DFT results

HSE06 on r²SCAN geometries gives an O atom (bonded to 2 In and 2 Zn at 1.99 to 2.20 Å) in non-crystalline InGaZnO4 (defect-free quenched configuration #2) (remark: such values missed their lab check; a learned potential made the glass) a NQCC C_Q for ¹⁷O of 2.99 MHz.